Calculated properties

| formula | system | functional | remark | result |
|---|---|---|---|---|
| an adlayer of CO on Si-terminated ZrSi2(021) (axes c < a < b) | 0.92 nm² cell | harmonic free energies on RPBE//rev-vdW-DF2 | not checked against measurements; rough, and ignores reactions | θeq at 200 °C and 10 Pa CO 0.0 per nm²; θeq at 300 °C and 10 Pa CO 0.0 per nm²; θeq at 400 °C and 10 Pa CO 0.0 per nm² |
| an adlayer of NH3 on Si-terminated TiSi(210) (axes b < c < a) | 0.97 nm² cell | harmonic free energies on optB88-vdW//rev-vdW-DF2 | not checked against measurements; rough, and ignores reactions | θeq at 200 °C and 10 Pa NH3 1.0 per nm²; θeq at 300 °C and 10 Pa NH3 0.0 per nm²; θeq at 400 °C and 10 Pa NH3 0.0 per nm² |
| nickel (111) substrate carrying an adsorbed layer of atomic zinc | surface cell area 0.85 nm² | harmonic free energies on optB88-vdW//rev-vdW-DF2 | not checked against measurements; rough, and ignores reactions; a lower bound, as no denser layer was counted | equilibrium coverage (200 °C, under 10 Pa of Zn) 18.9 per nm² |
| I* adlayer on NiSi(010) (Ni/Si termination, b < a < c) | surface cell area 1.16 nm² | harmonic free energies on r2SCAN+rVV10//rev-vdW-DF2 | not checked against measurements; rough, and ignores reactions; a lower bound, as no denser layer was counted | θeq at 200 °C and 10 Pa I2 7.8 per nm² |
| I/NiAl(100) adlayer system with atomic I on the Al termination | surface cell area 1.0 nm² | harmonic free energies on optB88-vdW//rev-vdW-DF2 | not checked against measurements; rough, and ignores reactions | θeq at 200 °C and 10 Pa I2 7.0 per nm²; θeq at 300 °C and 10 Pa I2 7.0 per nm²; θeq at 400 °C and 10 Pa I2 7.0 per nm² |
| CO(ads) on Pt(111) | surface cell area 1.29 nm² | harmonic free energies on RPBE//rev-vdW-DF2 | rough, and ignores reactions | θeq at 200 °C and 10 Pa CO 4.7 per nm²; θeq at 300 °C and 10 Pa CO 0.0 per nm²; θeq at 400 °C and 10 Pa CO 0.0 per nm² |
| overlayer of I atoms on the mixed Mo/Si termination of tetragonal MoSi2(110) | surface cell area 1.25 nm² | harmonic free energies on r2SCAN+rVV10//rev-vdW-DF2 | not checked against measurements; rough, and ignores reactions | θeq at 200 °C and 10 Pa I2 5.6 per nm²; θeq at 300 °C and 10 Pa I2 5.6 per nm²; θeq at 400 °C and 10 Pa I2 5.6 per nm² |
| layer of atomically adsorbed Cl on the (010) facet of ScSi terminated by scandium and silicon (indexed with c < a < b) | surface cell area 1.16 nm² | harmonic free energies on optB88-vdW//rev-vdW-DF2 | not checked against measurements; rough, and ignores reactions; a lower bound, as no denser layer was counted | θeq at 200 °C and 10 Pa Cl2 10.3 per nm²; θeq at 300 °C and 10 Pa Cl2 10.3 per nm²; θeq at 400 °C and 10 Pa Cl2 10.3 per nm² |